First-principles data

gaseous Ir(OAc), name: (acetato)iridium | binary-encounter-Bethe (BEB) theory on G0W0 levels//ωB97X-D3(BJ) (remark: not checked against measurements; a ground state's spin is unsure) | total electron-impact ionization cross section at 8 eV 0.00579 Å² | total electron-impact ionization cross section at 10 eV 0.672 Å² | total electron-impact ionization cross section at 12 eV 1.74 Å² | total electron-impact ionization cross section at 15 eV 3.66 Å² | total electron-impact ionization cross section at 20 eV 6.96 Å² | total electron-impact ionization cross section at 30 eV 11.5 Å²
Al2SiO5 (amorphous), reaction Al-O + NH3 → Al-NH2 + H-O of one molecule with one Al-O bond, for one 1.7 Å Al–O bond chosen for its low-energy transition state, attacked Al coordinated by 4 O, leaving O by 2 Al, Al–O–Al angle 126° | r2SCAN+rVV10 (remark: a learned potential made the glass; other bonds change too; the attacked bond doesn't fully break) | zero-point correction to the transition-state energy (relative to the free gas and the empty glass) 0.00 eV | zero-point correction to the reaction energy (from the free gas and the empty glass) 0.13 eV
Al(C2H5)2Cl* → Al(C2H5)2* + Cl*, Al/Cu-terminated θ-CuAl2(101) | harmonic transition-state theory on optB88-vdW//rev-vdW-DF2 (remark: the same calculation in rev-vdW-DF2 missed its lab check on barriers) | log10 of the forward rate constant in s⁻¹ (200 °C) 11.3 | log10 of the forward rate constant in s⁻¹ (300 °C) 11.5 | log10 of the forward rate constant in s⁻¹ (400 °C) 11.7 | log10 of the backward rate constant in s⁻¹ (300 °C, per site at unit coverages) 12.5 | log10 of the reaction probability per collision from the gas (300 °C) 0.0
NbOI2-type NbOClBr monolayer with Cl-bridged metal dimers (Cl and Br alternating on the bridges), undistorted form, lattice and atoms fully relaxed | DFT (LDA) (remark: not checked against measurements) | energy relative to the polar form 0.25 meV per 8-atom cell
gaseous IrMeF3, name: trifluoro(methyl)iridium | G0W0@ωB97X-D3(BJ)//ωB97X-D3(BJ) (remark: not checked against measurements; a ground state's spin is unsure) | binding energy of occupied level 1 (counted from the highest, with levels of like energy grouped) 11.1 eV | binding energy of occupied level 2 (counted from the highest, with levels of like energy grouped) 11.2 eV | binding energy of occupied level 3 (counted from the highest, with levels of like energy grouped) 12.0 eV | binding energy of occupied level 4 (counted from the highest, with levels of like energy grouped) 12.2 eV | binding energy of occupied level 5 (counted from the highest, with levels of like energy grouped) 12.4 eV | binding energy of occupied level 6 (counted from the highest, with levels of like energy grouped) 13.2 eV
amorphous In-Zn-O with In:Zn = 1:1, O atom (bonded to 4 In; 3.27 Å from the defect) at interstitial H (charge -1; as H on metal; nearest metals Zn at 1.6 Å, Zn at 1.6 Å, In at 2.9 Å, In at 2.9 Å and In at 3.2 Å) | HSE06 on r2SCAN geometries (remark: such values missed their lab check; a learned potential made the glass; usually not the lowest form at this charge; includes a lasting rearrangement of the glass) | quadrupole coupling C_Q of ¹⁷O -1.96 MHz
the reaction SiBrI2* → SiI2* + Br* on Si-terminated HfSi(210) (axes b < c < a) | harmonic transition-state theory on optB88-vdW//rev-vdW-DF2 (remark: the same calculation in rev-vdW-DF2 missed its lab check on barriers; the saddle is mainly another motion than the bond's breaking; further bonds break past the saddle) | log10 of the forward rate constant in s⁻¹ (200 °C) 12.1 | log10 of the forward rate constant in s⁻¹ (300 °C) 12.1 | log10 of the forward rate constant in s⁻¹ (400 °C) 12.2 | log10 of the backward rate constant in s⁻¹ (300 °C, per site at unit coverages) 7.6
HfO2(-111) (monoclinic, chlorinated surface, 9.2 Cl/nm²), ligand transfer Cl* + H(Me2amd) → Me2amd* + HCl (Me2amd = N,N'-dimethylacetamidinate), which hands Me2amd to a top Hf atom (originally bonded to 4 O and 3 Cl), in-plane supercell area: 1.31 nm2 | RPBE//r2SCAN+rVV10 (remark: r2SCAN+rVV10 missed its lab check on barriers; a lower path may exist; a surface atom is also pulled from its site; includes a rearrangement after desorption; includes the strain of a crowded layer; the saddle may be that of another motion) | overall barrier (largest rise from any state to a later one, desorption included) 2.32 eV
gas-phase ligand-exchange reaction RhF6 + TiCl4 → RhClF5 + TiCl3F | PW6B95-D3(BJ)//ωB97X-D3(BJ) (remark: not checked against measurements) | reaction enthalpy at 298 K -68.2 kJ/mol
Gd-doped antipolar orthorhombic Pbca Hf0.5Zr0.5O2 with 12.5% Gd on the cation sites and 3.12% charge-compensating O vacancies on the O sites, epitaxially strained to the (001) plane of the polar phase at -2% biaxial strain, in its own lowest-energy orientation, single Hf14Zr14Gd4O62 SQS | DFT-PBEsol (remark: not checked against measurements) | shortest edge of the pseudocubic cell 4.979 Å | middle edge of the pseudocubic cell 5.152 Å | longest edge of the pseudocubic cell 5.289 Å
Zn2SnO4 (P4122) with 3.12% of the Zn atoms replaced by Zr (7.7×10²⁰ cm⁻³), r2SCAN cell dimensions of the dopant-free crystal, periodic neutral dopants on 6-coordinate sites with O ligands, local point group 2, spin-orbit effects excluded | DFT-r2SCAN (remark: not checked against measurements; another form is close in energy, and other methods may prefer it) | Fermi level above the conduction band edge (undoped host with as many electrons in rigid bands) 1.380 eV | density of states at the Fermi level (undoped host with as many electrons in rigid bands) 2.2e+21 per eV per cm³
orthorhombic NiSi (Pnma, orthorhombic), substitutional Al-Al pair on Si sites, MnP prototype, 96 atoms in the defect-free supercell | DFT-r2SCAN (remark: not checked against measurements) | binding energy (of the most stable configuration found, positive if they attract) 0.013 eV
amorphous In-Zn-O with In:Zn = 5:1, In atom (bonded to 5 O at 2.05 to 2.23 Å), defect-free, melt-quenched sample 5 | LAK on r2SCAN geometries (remark: such values missed their lab check, which had only other elements; a learned potential made the glass; the sign means little, as η is near 1) | quadrupole coupling C_Q of ¹¹⁵In 254 MHz
Si(100)-(2×1), with one NH2 and one H on each dimer, and every NH2 on the same side of the row, band of the C-H stretch of CH2 bonded to C and N (the higher in wavenumber of 2 such; 3 modes per cell) at the reacting site after the step N-H* + Hf(NEtMe)4 → N-Hf(NEtMe)3* + HNEtMe, 1.2 nm² cell | rev-vdW-DF2 (remark: not checked against measurements; the product may have lower forms) | infrared intensity (per cell, field normal to the surface) 5.1 km/mol
pristine β-Si3N4(0001), F atom (bonded to Si of the surface) of reacted SiF4 (split into F3Si (on N and Si) and F (on Si)), surface coverage 0.67 nm⁻² | r2SCAN ΔSCF on r2SCAN+rVV10 geometries (remark: its lab check passed, but had no case like this; the surface is metastable, as it has a lower form; other products may be lower) | core-level F 1s binding energy (from the vacuum level of the adsorbate-free surface, calibrated to one measured line) 691.84 eV
rearranged form of amorphous Al2O3 with OH, then modified (OH replaced by F: 5.4 per nm²), recoil ejection of AlF from the surface, kick along the outward normal to the group AlF as a whole, which has 2 Al-O and 2 Al-F bonds to the surface and whose Al lies 1.39 Å below the highest atom, 1.11 nm² cell at 0 K, one trajectory after a recoil of 12.31 eV | r2SCAN molecular dynamics (remark: a learned potential made the glass) | gain in potential energy (at 7.52 fs) 1.35 eV | gain in potential energy (at 15.11 fs) 2.76 eV | gain in potential energy (at 24 fs) 4.14 eV | gain in potential energy (at 35.63 fs) 5.07 eV | gain in potential energy (at 51.49 fs) 5.81 eV | gain in potential energy (at 73.99 fs) 6.76 eV
monoclinic ZrO2, point defect Ba_Zr, charge -1, spin 1/2, about C1 symmetry, nucleus: Zr with 7 O at 2.02 to 2.35 Å, 2.14 Å from the atom with the most spin | DFT-HSE06 (remark: this charge is never the stable one; the isotropic part is numerically unsure by about 3 MHz; the isotropic part lacks core polarization) | principal ⁹¹Zr hyperfine value (smallest in size) 2.59 MHz | principal ⁹¹Zr hyperfine value (middle in size) 2.64 MHz | principal ⁹¹Zr hyperfine value (largest in size) -4.05 MHz
In-Ga-Zn oxide (amorphous, 1:2:1 metal atomic ratio), O atom (bonded to 1 In and 2 Ga; 3.05 Å from the defect) at an O vacancy (charge +2; the missing O was bonded to 2 In and 1 Ga; nearest metals Ga at 2.4 Å, In at 2.4 Å, In at 2.4 Å, Zn at 3.0 Å and In at 3.6 Å) | DFT-r2SCAN (remark: such values missed their lab check; a learned potential made the glass) | quadrupole coupling C_Q of ¹⁷O 5.95 MHz | field-gradient asymmetry η 0.64
α-cristobalite SiO2(101) with 4.9 single silanols per nm², band of the C-H stretch of CH bonded to two C and Ru (mixed with the antisymmetric C-H stretch of CH3 bonded to C; one mode per cell) at the reacting site after the step O-H* + Ru(EtCp)(dmpd) → O-Ru(dmpd)* + EtCpH (dmpd = 2,4-dimethylpentadienyl), 1.6 nm² cell | DFT-PBEsol (remark: the product may have lower forms) | mean length of the stretching bonds 1.100 Å
(100)-oriented Si0.5Ge0.5 (2×1 surface reconstruction, termination of 1 Cl/dimer atom), one impact of a neutral 15 eV Ar atom, incident along the surface normal, impact point 0.1 Å from the centre of the widest gap among the topmost atoms, path 1.85 Å from Ge at 1.2 Å below the top and 0.23 Å from Ge at 2.5 Å below the top, substrate at 0 K, snapshot at maximum force on the projectile | r2SCAN+rVV10 on r2SCAN geometries (remark: not checked against measurements; one trajectory, not a mean) | potential energy (relative to the slab at rest and the projectile far away) 10.96 eV
Ge-doped InGaZnO4 (R3m, 11.1% of Zn sites substituted, 1.4×10²¹ cm⁻³), Ga and Zn on separate crystal planes, periodically arranged neutral dopants, cell fixed to the undoped r2SCAN one, site point group m, spin-orbit interaction omitted | LAK on r2SCAN geometries (remark: not checked against measurements) | number of free electrons per dopant 2
amorphous Ga-Zn oxide (Ga:Zn = 1:5), Ga atom (with a share of the trapped electrons; neighbours O at 1.89, 1.90 and 2.06 Å; nearest metal Zn at 2.42 Å; 3.33 Å from the defect) at interstitial H (charge -1; as a hydroxyl; nearest metals Ga at 2.4 Å, Zn at 2.4 Å, Zn at 2.8 Å, Zn at 3.0 Å and Zn at 3.1 Å) | LAK on r2SCAN geometries (remark: such values missed their lab check; a learned potential made the glass; metals trap two of the electrons, and in HSE06 such forms are almost never as stable as charge +1; includes a lasting rearrangement of the glass) | quadrupole coupling C_Q of ⁷¹Ga 24.6 MHz | field-gradient asymmetry η 0.79
H-Ge(111) surface with each top Ge atom singly terminated, etch step (*Ge)SiH3 + H2O(g) → *GeH + SiH3(OH)(g) (H2O breaking the last Si-Ge back bond), lateral cell size: 1.25 nm² | transition-state theory on HSE06-D3(BJ)//r2SCAN+rVV10 (remark: r2SCAN+rVV10 missed its lab check on barriers) | log10 of the rate of crossing the barrier in s⁻¹ (from the gas at 1 Torr, per free site, 25 °C) -19.1 | log10 of the rate of crossing the barrier in s⁻¹ (from the gas at 1 Torr, per free site, 250 °C) -10.4 | log10 of the rate of crossing the barrier in s⁻¹ (from the gas at 1 Torr, per free site, 600 °C) -5.6
B4 ZnO, K on Zn's site, charge 0, spin 1/2, about Cs symmetry, nucleus: Zn with 4 O at 1.96 to 1.99 Å, 3.34 Å from the atom with the most spin, mean of 2 alike | r2SCAN on HSE06 geometries | net spin on the atom (in its Voronoi cell) 0.001 electrons
amorphous In-Ga-O with In:Ga = 3:1, O atom (bonded to 2 In and 2 Ga; to 1 In and 2 Ga without the defect; 3.89 Å from the defect) at interstitial H (charge +1; as a hydroxyl; nearest metals Ga at 2.5 Å, In at 2.5 Å, Ga at 2.7 Å, In at 2.7 Å and Ga at 3.0 Å) | LAK on r2SCAN geometries (remark: such values missed their lab check; a learned potential made the glass; includes a lasting rearrangement of the glass) | quadrupole coupling C_Q of ¹⁷O -1.81 MHz
amorphous Ga-Zn-O with Ga:Zn = 1:1, Ga atom (bonded to 4 O; 3.20 Å from the defect) at an O vacancy with one H 2.8 Å away (charge -1; as H on metal; the missing O was bonded to 2 Ga and 1 Zn; the metals nearest to the vacant site are Ga at 1.5 Å, Zn at 1.9 Å, Ga at 2.1 Å, Zn at 3.3 Å and Ga at 3.4 Å) | HSE06 on r2SCAN geometries (remark: such values missed their lab check; a learned potential made the glass; metals trap two of the electrons) | quadrupole coupling C_Q of ⁷¹Ga -19.2 MHz
Si dangling bond with mixed back-bonding (two O, one Si) near SiO2-covered Si(111), 1.4 Å into the amorphous SiO2 from interface 1, total charge 0, reaction: Si-H → H in one of that atom's back bonds | HISS (remark: one path at one site in one model; the bonds that change differ from those named; a lower spin state wasn't relaxed; the same calculation in HSE06 missed its lab check) | forward barrier 2.96 eV | reverse barrier 0.83 eV
wurtzite GaN (P63mc), In on Ga's site next to a vacancy of N, charge +3, atom: Ga with 3 N at 1.87 to 1.88 Å, 2.3 Å from the defect | DFT-r2SCAN | Bader charge of Ga (ground state) 1.47 e | change in the Bader charge of Ga (from the perfect crystal) -0.14 e
Rh in place of one Ru atom 4.2 Å below the Ru(0001) surface | rev-vdW-DF2 (remark: this method missed its lab check on pure metals) | substitution energy (Rh taken from solid Rh, Ru returned to solid Ru) -0.05 eV
amorphous Ga-Zn oxide (Ga:Zn = 2:1), O atom (bonded to 1 Ga and 2 Zn at 1.84 to 1.99 Å), defect-free, quenched sample 5 | LAK on r2SCAN geometries (remark: such values missed their lab check; a learned potential made the glass) | quadrupole coupling C_Q of ¹⁷O 5.07 MHz
W (Im-3m, cubic), ordered substitutional alloy with In occupying 1/16 of the W sites, W15In (Pm-3m), neutral cell, [100] uniaxial tension with lateral and shear stresses relaxed | DFT-PBEsol | true tensile stress (at 1% tensile strain) 3.51 GPa | true tensile stress (at 2.5% tensile strain) 8.25 GPa | true tensile stress (at 5% tensile strain) 14.9 GPa | true tensile stress (at 7.5% tensile strain) 19.5 GPa | true tensile stress (at 10% tensile strain) 21.7 GPa | true tensile stress (at 12.5% tensile strain) 22.3 GPa
wurtzite GaN with 16.7% Li and 16.7% Ta on the cation sublattice, σ = 0, single SQS configuration, Ga32Li8Ta8N48 | r2SCAN+rVV10 (remark: this method missed its lab check) | optical permittivity perpendicular to c 6.24 | optical permittivity along c 6.64